## a free-standing (100) film of 6 cation layers cut from antipolar orthorhombic (Pbca) ZrO2, indexed on a 10.1 × 5.3 × 5.1 Å cell, at +3% biaxial strain, bare
LDA on r²SCAN+rVV10 geometries results
remark: not checked against measurements; it may have no barrier to the lower form; only metastable
surface energy (mean of both faces, relative to the equally strained crystal): 1.7 J/m^2
E − E_bulk(monoclinic P21/c, unstrained): 658.1 meV per cation
absolute difference in E_vac between the top and bottom surfaces: 0.00 eV

## M-phase (P21/c) HfO2 (-111) film with 10 layers of metal ions and vacuum on both sides, clean slab
LDA on r²SCAN+rVV10 geometries results
remark: not checked against measurements
surface energy (mean of both faces): 1.4 J/m^2
ΔE_tot w.r.t. the bulk P21/c phase: 189.7 meV per cation
absolute difference in E_vac between the top and bottom surfaces: 0.00 eV

## M-phase (P21/c) Hf0.5Zr0.5O2 (011) film with 8 layers of metal ions and vacuum on both sides, Hf and Zr alternating plane by plane, 3 surface O swapped one-for-one for NH on each side of a cell of area 38 Å²
PBEsol on r²SCAN+rVV10 geometries results
remark: not checked against measurements
surface energy (mean of both faces, relative to the crystal and free NH3 and H2O at 0 K): 2.7 J/m^2
E − E_ref (ref.: bulk monoclinic P21/c with isolated NH3 and H2O at 0 K): 784.8 meV per cation
reaction energy ΔE per replacement of O with NH on the pristine film, consuming NH3 and releasing H2O (negative if favourable): 0.874 eV

## orthorhombic platinum silicide(101) slab (#62), outer planes as cut: Si/Si/Si/Si at depths of 0.0/0.7/1.5/2.2 Å, axes: 5.7 × 3.6 × 6.0 Å
rev-vdW-DF2 results
remark: not checked against measurements
surface energy (at mid-range chemical potentials): 2.1 J/m^2
surface energy (Si-poor limit): 2.4 J/m^2
surface energy (Si-rich limit): 1.9 J/m^2

## free-standing TiO2 in the rutile structure (P42/mnm, (001) slab, thickness = 10 cation layers), 2×2 surface unit cell, area 84 Å², H2O adsorbed on both sides, 4 on each
one-shot HSE06 on r²SCAN+rVV10 orbitals and geometries results
remark: the same calculation in r2SCAN+rVV10 missed its lab check
surface energy (mean of both faces, relative to the crystal and free H2O at 0 K): 0.3 J/m^2
average adsorption energy E_ads per H2O molecule, referenced to the clean slab (negative if favourable): -1.297 eV

## isolated slab of 10 cation layers cut parallel to the (010) plane of β-Ga2O3 (space group C2/m), indexing cell 12.2 Å × 3.0 Å × 5.8 Å, HCl uptake of 3 per 69 Å² per side
PBEsol on r²SCAN+rVV10 geometries results
remark: not checked against measurements
surface energy (mean of both faces, relative to the crystal and free HCl at 0 K): 0.1 J/m^2
energy relative to the bulk β (C2/m) phase and free HCl at 0 K: 14.4 meV per cation
average adsorption energy E_ads per HCl molecule, referenced to the clean slab (negative if favourable): -1.863 eV